First-principles data

Mg2CdZnS4 (I-42m) was studied in HSE, where its calculated E_gap equals 3.5 eV.

Within r²SCAN, Ce2MgCu2 (P4/mbm) is found to have a calculated E_gap of 0.0 eV.

Within HSE, Cs2GeS3 (Cmce) is found to have a calculated E_gap of 2.6 eV.

Within HSE, rock salt SrPo is found to have a calculated E_gap of 2.2 eV.

Within r²SCAN, BeAl2Te4 (I-4) is found to have a calculated E_gap of 2.1 eV.

K2Ce2Se5 (Cmce) was studied in HSE, where its calculated E_gap equals 1.1 eV.

Within HSE, Na3CuTe2 (Pnma) is found to have a calculated E_gap of 1.7 eV.

Experimentally, CaO (Fm-3m) has a band gap of 7.03 eV. rock salt CaO was studied in DD-RSH-CAM, where its calculated E_gap equals 7.1 eV.